Calculated properties

crystal & symmetry & theory & remark & Pugh ratio (K/G) & compressional wave velocity [km s⁻¹] & transverse speed of sound [km s⁻¹] & average sound velocity [km s⁻¹] & Debye temperature T_D [K] & minimum lattice contribution to the thermal conductivity [W/m·K] \\
\hline
BiYbCl6 & C2 & r2SCAN+rVV10 & - & 2.11 & 2.19 & 1.18 & 1.32 & 127 & 0.26 \\
Sn2BiBa3O9 & P-3m1 & DFT (r2SCAN) & metallic, and in good metals electrons carry most of the heat & 1.64 & 5.91 & 3.43 & 3.80 & 459 & 1.2 \\
Ba2AuP & R3m & r2SCAN+rVV10 & - & 2.05 & 2.89 & 1.57 & 1.75 & 158 & 0.31 \\
Ta3In2Cl9 & C2/m & r2SCAN+rVV10 & - & 2.74 & 2.43 & 1.20 & 1.35 & 138 & 0.32 \\